Computed values

compound; space group; system; theory; remark; result
rhombohedral Li2PbF6 (lithium hexafluoroplumbate); No. 146; substitutional Mg impurity at the Li site (site 1 of 2), 1/8 substitution; r2SCAN+rVV10; -; theoretical widest gap in the density of states around E_F 4.109 eV
trigonal SbSe2; No. 164; two-dimensional structure, layer count 1; r2SCAN+D3(BJ); -; cleavage energy 0.35 J m⁻²
wurtzite cadmium selenide; -; substitutional Ti impurity at the Cd site, 12.5% Ti doping; BEEF-vdW; -; "M_tot per cell 1.957 μB; maximum local spin moment 1.473 μB"
Hf2Mo3Si4; P21/c; (010) surface, 6.7 Å film; PET-OMAD-S (machine-learned potential); -; surface formation energy 2.50 J m⁻²
AcCoOsO6; P312; neutral O vacancy, 27-atom cell, from the pure elements; r2SCAN+rVV10; doubtful: it includes the strain energy of another functional's geometry; formation energy E_f 3.55 eV
tetragonal PdFeCl4; No. 82; substitutional Al impurity at the Fe site, 1/4 substitution; r2SCAN; doubtful; "unit-cell parameter a 7.118 Å; unit-cell parameter c 6.303 Å; average bond length at the dopant site (4 nearest neighbors) 2.163 Å"
tetragonal Ti4In2C(0 0 1); No. 141; 6.4 Å thick film; HSE06; doubtful: it includes the strain energy of another functional's geometry; surface formation energy 1.14 J m⁻²
orthorhombic Mo2Co3Si4(0 1 0); No. 44; 11.6 Å thick film; SOGGA; -; theoretical band-gap energy 0.00 eV
cubic VMn2As; No. 225; substitutional P impurity at the As site, 1/8 substitution; r2SCAN+SOC; -; DOS within ~0.4 eV of E_F 0.350 states/eV per atom
rhombohedral YSc2N(11-20); No. 166; 9.7 Å thick film; r2SCAN; -; DOS within ~0.2 eV of E_F 1.002 states/eV per atom
Ruddlesden-Popper Ba2ZrO4; -; substitutional Sr impurity at the Zr site, 1/5 substitution; PBEsol; -; "M_tot per cell 0.001 μB; maximum local spin moment 0.392 μB"
PtN2O2; R-3m; -; CAM-B3LYP; -; "theoretical widest gap in the density of states around E_F 6.576 eV; theoretical energy gap between occupied and unoccupied states 6.576 eV"